DFT results

| compound | symmetry | case | theory | remark | result |
|---|---|---|---|---|---|
| CdMnTe2 | Cm | +2% biaxial strain in the (001) plane | r2SCAN | - | distance from tellurium to the furthest atom in its first coordination sphere 2.850 angstrom; out-of-plane strain normal to (001) -1.669 % |
| rutile TaO2 | P42/mnm | -3.6% biaxial strain in the (110) plane, other dimensions held | r2SCAN | - | electronic density of states near the Fermi level (within about 0.2 eV) 0.310 states/eV per atom; elastic strain energy 77.89 meV per atom; half-trace of the in-plane stress tensor (compression negative) -31.92 GPa |
| MnPt2Co3 | C2/m | - | HSE06 | - | calculated band gap 0.0 eV |
| NaIn3P2Te2 | P-4m2 | - | SevenNet-l3i5 (machine-learned potential) | doubtful: the cell is unstable against strain in DFT | bulk modulus 33 GPa |
| WAs | P4/nmm | - | PBEsol | - | volume per atom 15 Å³/atom |
| HgZn3Se4 | I-42m | - | r2SCAN | - | volume per atom 24 Å³/atom |
| Ru2AgCu3 | Amm2 | +3% uniaxial strain parallel to [001] | PBEsol | - | electronic density of states near the Fermi level (within about 0.2 eV) 1.122 states/eV per atom; elastic strain energy 5.201 meV per atom; uniaxial stress (+ tensile, − compressive) 3.921 GPa |
| C9H4Cl3IO | P-1 | at 6 gigapascals | MN15 | - | calculated smallest valence-to-conduction band gap at the same k-point 5.801 eV |